DFT results

Formula; Symmetry; Case; Method; Remark; Result
triclinic Cs2 O5 S1 Se1; No. 1; -; r²SCAN; -; formation energy per atom -1.50 eV/atom
hexagonal Al2 Ni1 Si1; No. 194; -; HSE; doubtful: it includes the strain energy of another functional's geometry; formation energy per atom -0.11 eV/atom
monoclinic Al2 Bi3 Ga3 Sb2; No. 5; -; SevenNet-l3i5 (machine-learned potential); -; average volume per atom 32.4 Å3/atom
monoclinic Hf1 S6 Sn1 Zr1; No. 8; +1% (001) biaxial strain; HSE06+D3(BJ); -; average volume per atom 21.9 Å3/atom
thortveitite (scandium disilicate); No. 12; uniaxial strain ε = -0.5% along [001]; B1WC; -; calculated smallest valence-to-conduction band gap at the same k-point 6.314 eV
cubic Cd1 O4 Rh2; No. 227; -; DD-RSH-CAM; -; calculated smallest valence-to-conduction band gap at the same k-point 3.631 eV
tetragonal ordered Mg0.6Zn0.4Te; No. 119; uniaxial strain ε = +2.25% along [001]; GGA-PBEsol; doubtful: two programs disagree under PBEsol; "min. optical phonon freq. at Γ (imag. as negative) 31.47 1/cm; linear birefringence (e-ray index minus o-ray index) -0.025"
monoclinic Ge1 K2 Na2 O4; No. 12; -; GGA-PBEsol; -; min. optical phonon freq. at Γ (imag. as negative) -159.8 1/cm
Y2ScInN4; P4/mmm; -1.5% biaxial strain in the (001) plane, other dimensions held; r²SCAN; -; "mean NN distance 2.348 Å; min. Y–1NN distance 2.348 Å; longest Y bond length in the first coordination shell 2.373 Å"
tetragonal Li1 Mg1 Rb1 S2; No. 119; -; TM; doubtful; conduction-band effective mass 0.47 mₑ
rhombohedral Nb5 W3; No. 155; -; GGA-PBEsol; -; bulk modulus B 218 GPa
rhombohedral Ga2 N7 Sc2 Y3; No. 166; -; GGA-PBEsol; -; calculated smallest valence-to-conduction band gap at the same k-point 0.951 eV